DFT results

At the GGA-PBEsol level, SnGe3Se3Te (Cm, no. 8) shows a G_VRH of 25.32 GPa, a Hill-averaged Young's modulus of 64.16 GPa, a ν_H of 0.267, an aggregate compressional wave velocity V_P of 3.629 km s⁻¹ and a transverse sound velocity v_t of the polycrystalline aggregate of 2.046 km s⁻¹.
At the PET-MAD-S 1.6 (machine-learned potential) level, Ru2CuAl3 (P4/mmm) shows a G_VRH of 101.9 GPa, a Hill-averaged Young's modulus of 254.3 GPa, an elastic tensor component C11 of 272.3 GPa, an elastic tensor component C12 of 124.0 GPa, an elastic tensor component C13 of 106.8 GPa and an elastic tensor component C33 of 288.7 GPa.
According to MACE-MPA-0 (machine-learned potential), Fe2RhRuP4 (Pm, no. 6) has a G_VRH of 96.09 GPa, a Hill-averaged Young's modulus of 246.5 GPa, a ν_H of 0.283, an aggregate compressional wave velocity V_P of 6.597 km s⁻¹, a transverse sound velocity v_t of the polycrystalline aggregate of 3.631 km s⁻¹ and a Debye characteristic temperature from elastic data of 518.9 K.
At the PET-OMat-S (machine-learned potential) level, Ni3PtCo2 (R-3m, no. 166) shows a G_VRH of 88.26 GPa, a Hill-averaged Young's modulus of 230.4 GPa, an elastic tensor component C11 of 341.8 GPa, an elastic tensor component C12 of 145.4 GPa, an elastic tensor component C13 of 109.8 GPa and an elastic tensor component C33 of 363.1 GPa.
According to SevenNet-l3i5 (machine-learned potential), Zr4TaNb4V3N4 (I4mm) has a G_VRH of 61.72 GPa, a Hill-averaged Young's modulus of 166.5 GPa, a maximum phonon frequency at Γ (simulation cell) of 586.8 1/cm, an alloy formation enthalpy from the P4mm parent compounds ZrTaNbN and ZrNbVN of 21.92 meV/atom, a ν_H of 0.349 and an aggregate compressional wave velocity V_P of 5.803 km s⁻¹.
According to PET-OMat-S (machine-learned potential), Cr3TiTa2P3 (Amm2, no. 38) has a G_VRH of 132.9 GPa, a Hill-averaged Young's modulus of 335.1 GPa, a maximum phonon frequency at Γ (simulation cell) of 435.9 1/cm, an alloy formation enthalpy from the P-62m parent compounds TaCrP and TiCrP of -12.93 meV/atom, a ν_H of 0.261 and an aggregate compressional wave velocity V_P of 6.650 km s⁻¹.
At the SevenNet-0 (machine-learned potential) level, HfPd2Cu (I4/mmm) shows a G_VRH of 29.00 GPa, a Hill-averaged Young's modulus of 82.12 GPa, an elastic tensor component C11 of 181.0 GPa, an elastic tensor component C12 of 170.8 GPa, an elastic tensor component C13 of 129.2 GPa and an elastic tensor component C33 of 242.1 GPa.
According to HSE06 hybrid DFT, GaAlLa2O6 (P21/c, no. 14) has a G_VRH of 84.39 GPa, a Hill-averaged Young's modulus of 220.3 GPa, a maximum phonon frequency at Γ (simulation cell) of 750.3 1/cm, an alloy formation enthalpy from the Pnma parent compounds LaGaO3 and LaAlO3 of 5.222 meV/atom, a ν_H of 0.305 and an aggregate compressional wave velocity V_P of 6.597 km s⁻¹.
At the SevenNet-0 (machine-learned potential) level, Sn2Ni4Sr4Si3Ge3 (Cm, no. 8) shows a G_VRH of 19.77 GPa, a Hill-averaged Young's modulus of 54.10 GPa, a maximum phonon frequency at Γ (simulation cell) of 296.9 1/cm, an alloy formation enthalpy from the Cm parent compounds Sr2Ni2SnSi3 and Sr2Ni2SnGe3 of 3.097 meV/atom, a ν_H of 0.368 and an aggregate compressional wave velocity V_P of 4.099 km s⁻¹.
According to SevenNet-l3i5 (machine-learned potential), tetrapalladium sulfide (Pd4S) (P-421c, no. 114) has a G_VRH of 32.53 GPa, a Hill-averaged Young's modulus of 90.72 GPa, an elastic tensor component C11 of 204.7 GPa, an elastic tensor component C12 of 110.5 GPa, an elastic tensor component C13 of 122.1 GPa and an elastic tensor component C33 of 173.3 GPa.
At the MACE-MPA-0 (machine-learned potential) level, CoLa2Ba (P-3m1, no. 164) shows a G_VRH of 4.57 GPa, a Hill-averaged Young's modulus of 12.76 GPa, an elastic tensor component C11 of 39.64 GPa, an elastic tensor component C12 of 20.14 GPa, an elastic tensor component C13 of 10.79 GPa and an elastic tensor component C33 of 27.27 GPa.
At the SevenNet-0+D3(BJ) (machine-learned potential) level, strontium dithionate (SrS2O6) (R3, no. 146) shows a G_VRH of 6.37 GPa, a Hill-averaged Young's modulus of 16.35 GPa, an elastic tensor component C11 of 28.04 GPa, an elastic tensor component C12 of 16.46 GPa, an elastic tensor component C13 of 0.72 GPa and an elastic tensor component C33 of 25.01 GPa.
According to MACE-MPA-0 (machine-learned potential), OsRbCsO4 (I-4, no. 82) has a G_VRH of 3.16 GPa, a Hill-averaged Young's modulus of 8.95 GPa, a maximum phonon frequency at Γ (simulation cell) of 851.8 1/cm, an alloy formation enthalpy from the I-42m parent compounds Rb2OsO4 and Cs2OsO4 of 0.342 meV/atom, a ν_H of 0.417 and an aggregate compressional wave velocity V_P of 2.338 km s⁻¹.
At the MACE-MPA-0 (machine-learned potential) level, Pd4P (I41/a, no. 88) shows a G_VRH of 35.58 GPa, a Hill-averaged Young's modulus of 98.60 GPa, an elastic tensor component C11 of 212.2 GPa, an elastic tensor component C12 of 94.44 GPa, an elastic tensor component C13 of 114.4 GPa and an elastic tensor component C33 of 225.6 GPa. Measurements on Pd4P (amorphous) find a shear modulus of 28.2 GPa and a Young's modulus of 80.5 GPa.
At the SevenNet-0 (machine-learned potential) level, Cu3Ba2O5 (Cmmm, no. 65) shows a G_VRH of 41.09 GPa, a Hill-averaged Young's modulus of 107.2 GPa, a maximum phonon frequency at Γ (simulation cell) of 504.1 1/cm, a ν_H of 0.305, an aggregate compressional wave velocity V_P of 5.003 km s⁻¹ and a transverse sound velocity v_t of the polycrystalline aggregate of 2.651 km s⁻¹.
At the MACE-MPA-0 (machine-learned potential) level, Mo2NbTa (Cmm2, no. 35) shows a G_VRH of 80.62 GPa, a Hill-averaged Young's modulus of 219.2 GPa, a ν_H of 0.360, an aggregate compressional wave velocity V_P of 5.677 km s⁻¹, a transverse sound velocity v_t of the polycrystalline aggregate of 2.658 km s⁻¹ and a Debye characteristic temperature from elastic data of 346.9 K.
At the MACE-MPA-0 (machine-learned potential) level, AgPd2W (P4/mmm, no. 123) shows a G_VRH of 62.50 GPa, a Hill-averaged Young's modulus of 165.8 GPa, an elastic tensor component C11 of 286.1 GPa, an elastic tensor component C12 of 100.8 GPa, an elastic tensor component C13 of 115.0 GPa and an elastic tensor component C33 of 208.4 GPa.
At the PET-OMat-S (machine-learned potential) level, Bi2Ag2Ba (P21/m, no. 11) shows a G_VRH of 14.24 GPa, a Hill-averaged Young's modulus of 38.35 GPa, a ν_H of 0.347, an aggregate compressional wave velocity V_P of 2.675 km s⁻¹, a transverse sound velocity v_t of the polycrystalline aggregate of 1.296 km s⁻¹ and a Debye characteristic temperature from elastic data of 139.2 K.
According to r2SCAN meta-GGA, chalcopyrite ZnGeSb2 (I-42d) has a G_VRH of 32.02 GPa, a Hill-averaged Young's modulus of 79.92 GPa, an elastic tensor component C11 of 82.46 GPa, an elastic tensor component C12 of 38.06 GPa, an elastic tensor component C13 of 38.04 GPa and an elastic tensor component C33 of 82.60 GPa.
At the MACE-MPA-0 (machine-learned potential) level, NiCu4Pt2Rh (I4/mmm, no. 139) shows a G_VRH of 63.14 GPa, a Hill-averaged Young's modulus of 168.3 GPa, an elastic tensor component C11 of 272.6 GPa, an elastic tensor component C12 of 87.30 GPa, an elastic tensor component C13 of 148.3 GPa and an elastic tensor component C33 of 198.8 GPa.
At the PET-OMat-S (machine-learned potential) level, Sr4Pt2Au (R-3m) shows a G_VRH of 17.56 GPa, a Hill-averaged Young's modulus of 45.64 GPa, an elastic tensor component C11 of 60.07 GPa, an elastic tensor component C12 of 27.57 GPa, an elastic tensor component C13 of 27.30 GPa and an elastic tensor component C33 of 56.65 GPa.
According to MEAM (force field), Ni6FeMn (P4/mmm, no. 123) has a G_VRH of 82.13 GPa, a Hill-averaged Young's modulus of 213.9 GPa, an elastic tensor component C11 of 259.6 GPa, an elastic tensor component C12 of 140.5 GPa, an elastic tensor component C13 of 140.6 GPa and an elastic tensor component C33 of 261.2 GPa.
At the SevenNet-l3i5 (machine-learned potential) level, CoZr2Ge2 (C2/m, no. 12) shows a G_VRH of 47.96 GPa, a Hill-averaged Young's modulus of 129.3 GPa and a ν_H of 0.348.
At the MACE-MPA-0+D3(BJ) (machine-learned potential) level, Ti3ZrSi4O16 (C2, no. 5) shows a G_VRH of 84.30 GPa, a Hill-averaged Young's modulus of 222.1 GPa, a maximum phonon frequency at Γ (simulation cell) of 886.0 1/cm, an alloy formation enthalpy from the I41/a parent compounds ZrSiO4 and TiSiO4 of 12.81 meV/atom, a ν_H of 0.318 and an aggregate compressional wave velocity V_P of 8.335 km s⁻¹.
According to r2SCAN meta-GGA, BaPo (Fm-3m) has a G_VRH of 16.22 GPa, a Hill-averaged Young's modulus of 40.71 GPa, an elastic tensor component C11 of 66.36 GPa, an elastic tensor component C12 of 8.33 GPa, an elastic tensor component C44 of 10.76 GPa and a ν_H of 0.255.
According to r2SCAN meta-GGA, CrCo3 (Pm-3m) (remark: doubtful: the cells may be in different spin or electronic states, so their differences needn't come from the stated change) has a G_VRH of 83.77 GPa, a Hill-averaged Young's modulus of 193.9 GPa, an elastic tensor component C11 of 133.2 GPa, an elastic tensor component C12 of 74.96 GPa, an elastic tensor component C44 of 164.0 GPa and a maximum local spin moment of 1.384 μ_B.
At the GGA-PBEsol level, PtY5Se4 (I4/mmm, no. 139) shows a G_VRH of 39.10 GPa, a Hill-averaged Young's modulus of 101.5 GPa, an elastic tensor component C11 of 138.0 GPa, an elastic tensor component C12 of 94.15 GPa, an elastic tensor component C13 of 38.21 GPa and an elastic tensor component C33 of 143.1 GPa.
According to PET-OMat-S (machine-learned potential), Ni7Pd3 (P-6m2, no. 187) has a G_VRH of 55.85 GPa, a Hill-averaged Young's modulus of 152.3 GPa, an elastic tensor component C11 of 286.3 GPa, an elastic tensor component C12 of 160.3 GPa, an elastic tensor component C13 of 123.7 GPa and an elastic tensor component C33 of 291.7 GPa.
According to PET-OMAD-S (machine-learned potential), Hf2NbAl (Cmcm) has a G_VRH of 49.52 GPa, a Hill-averaged Young's modulus of 130.1 GPa, a ν_H of 0.313, an aggregate compressional wave velocity V_P of 4.174 km s⁻¹, a transverse sound velocity v_t of the polycrystalline aggregate of 2.176 km s⁻¹ and a Debye characteristic temperature from elastic data of 272.0 K.
At the MACE-MPA-0 (machine-learned potential) level, Ru2BaO8 (C2/m, no. 12) shows a G_VRH of 7.21 GPa, a Hill-averaged Young's modulus of 19.72 GPa, a ν_H of 0.367, an aggregate compressional wave velocity V_P of 2.986 km s⁻¹, a transverse sound velocity v_t of the polycrystalline aggregate of 1.367 km s⁻¹ and a Debye characteristic temperature from elastic data of 174.1 K.
According to MACE-MPA-0 (machine-learned potential), Sn2Sc6O (P-3m1, no. 164) has a G_VRH of 44.63 GPa, a Hill-averaged Young's modulus of 112.3 GPa, an elastic tensor component C11 of 138.9 GPa, an elastic tensor component C12 of 56.93 GPa, an elastic tensor component C13 of 39.22 GPa and an elastic tensor component C33 of 149.6 GPa.
At the PET-OMAD-S (machine-learned potential) level, Zr6GeSb2 (P-62m, no. 189) shows a G_VRH of 49.32 GPa, a Hill-averaged Young's modulus of 128.6 GPa, an elastic tensor component C11 of 176.8 GPa, an elastic tensor component C12 of 78.66 GPa, an elastic tensor component C13 of 86.29 GPa and an elastic tensor component C33 of 134.9 GPa.